Simulation summary

| Crystal | Functional | d(Nb-Br) for the reacting bond of reactant 1 [Å] | Mayer's bond order for the reacting niobium-bromine bond in the first-listed reactant | First reactant's Hirshfeld charge on niobium [e] | Interatomic distance of the second reactant's Si–Si bond involved in the reaction [Å] | Mayer bond order for the Si-Si bond of the second reactant that undergoes reaction | q(Si) (Hirshfeld, reacting atom of reactant 2) [e] |
|---|---|---|---|---|---|---|---|
| gas-phase silylation reaction NbBr5 + Si2Cl6 → Nb(SiCl3)Br4 + SiBrCl3 | ωB97X-D3(BJ) | 2.45 | 1.16 | 0.61 | 2.31 | 0.90 | 0.24 |